We ran r²SCAN on Bi4AlIn3 (P-43m) and found that its ΔE_f is -0.1 eV per atom.